We ran DFT (r2SCAN) on Y2RhIrAl4 [Amm2] and found that its bulk modulus B is 98 GPa. When Sc8SnSb5 [I-4] is calculated with DFT (r2SCAN), the bulk modulus B is 76 GPa. When BeF<sub>4</sub>Rb<sub>2</sub> [Pnma] is calculated with DFT (r2SCAN), the bulk modulus B is 32 GPa. We ran DFT (r2SCAN) on Ir<sub>8</sub>Mg [I4/mmm] and found that its bulk modulus B is 307 GPa.